Computed values

- Li4Fe4As3Bi (space group No. 99), -2.4% strain applied along the [001] axis: PBEsol magnetic moment 0.10 μB per atom
- double perovskite FeCrLa2O6 (space group No. 148), -3% strain applied along the [0001] axis: AM05 (remark: not the ground state) magnetic moment 0.74 μB per atom
- Ge2VSbTe5 (space group P3m1), +1% uniaxial strain along [11-20], other dimensions held: rev-vdW-DF2 magnetic moment 0.23 μB per atom
- O3-type RuNaO2, -1.5% strain applied along the [0001] axis: r²SCAN magnetic moment 0.25 μB per atom
- VTiO4 (space group No. 8), -1.2% (010) biaxial strain: PBEsol+U magnetic moment 0.17 μB per atom
- MnCuRbN2 (space group No. 115): WC magnetic moment 0.60 μB per atom
- NiScO3 (space group No. 99), same cell size and shape as ScFeO3: LDA magnetic moment 0.21 μB per atom
- La2RuBiO6 (space group No. 146), at 2.5 GPa: vdW-DF-C09 magnetic moment 0.10 μB per atom
- MnCuSe2 (space group No. 156): PBE magnetic moment 1.05 μB per atom
- Cr2V2O7 (space group Ima2): r²SCAN magnetic moment 0.73 μB per atom
- tetrataenite (FeNi): r2SCAN+rVV10 magnetic moment 1.76 μB per atom; vs expt.: Fe0.5Ni0.5 (alloy, Fm-3m): saturation moment per atom = 1.56 μB (single crystal, 300 K, disordered, volume magnetization)
- CaCu5-type lanthanum pentanickel: LAK magnetic moment 0.34 μB per atom
- Au2Eu2Sr (space group No. 148): PBE+U magnetic moment 2.93 μB per atom
- SrMn2ZrO6 (space group P4/mmm), at 12 GPa: PW91+U magnetic moment 0.77 μB per atom
- Co3LiC (space group No. 221), FM ordering: RPBE magnetic moment 0.41 μB per atom
- Pd4DyLi (space group No. 216), -0.75% (001) biaxial strain: PBEsol magnetic moment 0.79 μB per atom
- Heusler SnCoCu2, at 8 GPa: PBEsol magnetic moment 0.12 μB per atom
- Ni3Pd3FeMn (space group No. 115), +1% uniaxial deformation along [110], cell otherwise fixed: PBE magnetic moment 1.21 μB per atom
- ZnNi3O4 (space group R-3m), -2% biaxial strain in the (0001) plane: vdW-DF magnetic moment 0.00 μB per atom
- CaCu3Ti4O12 (space group Im-3): PBE magnetic moment 0.15 μB per atom
- BiCuCe (space group No. 216): PBEsol magnetic moment 0.06 μB per atom
- Al3CoWTi (space group No. 38): PBEsol magnetic moment 0.06 μB per atom
- VNbTi2O8 (space group No. 8): PBEsol magnetic moment 0.16 μB per atom
- SrEu2P2O8 (space group No. 166): revTPSS magnetic moment 1.08 μB per atom
- Co3Cu (space group No. 123): WC magnetic moment 1.17 μB per atom
- Fe3Pd4Ni2Si3 (space group P-3m1): PBE magnetic moment 0.81 μB per atom
- PtVSe4 (space group No. 12), +2.4% equibiaxial strain in (100), other strain components zero: PBE+D3(BJ) magnetic moment 0.21 μB per atom
- Ni2Pd3Co (space group No. 38), +2% (001) biaxial strain: PBE magnetic moment 0.75 μB per atom
- Mn2ScLaO6 (space group No. 164), same cell size and shape as LuScMn2O6: PBEsol magnetic moment 0.77 μB per atom
- PbZnNiFe (space group No. 99): LDA magnetic moment 0.68 μB per atom
- Ge2CrMoTe6, atomically thin sheet: PBE magnetic moment 0.60 μB per atom
- Sr2GeMnO6 (space group P-3m1): BLYP (remark: not the ground state) magnetic moment 0.30 μB per atom